Computed values

CsFe2SiAs (I4mm) (spins alternating (001) planes) was studied in GGA-PBEsol (remark: doubtful), where its unit cell dimension c equals 15.49 Å.
Within PET-OMat-S (machine-learned potential), Cs1 Na1 Nb1 Se2 (P3m1) is found to have a Hill-averaged shear modulus G_H of 8.67 GPa, an E_VRH of 23.19 GPa, an elastic constant C11 of 42.28 GPa, an elastic constant C12 of 18.36 GPa, an elastic constant C13 of 12.47 GPa and an elastic constant C33 of 43.67 GPa.